Calculated properties

With ωB97M-V//ωB97X-D3(BJ), we obtain for the gas-phase protolysis TaH3Cp2 + CH3C(O)OH → TaH3(CH3C(O)O)Cp + CpH (remark: this method missed its lab check on activation energies; part of the path wasn't followed, so the barrier may be higher) an activation enthalpy at 298 K relative to the separated reactants on the singlet surface of 156.4 kJ mol⁻¹.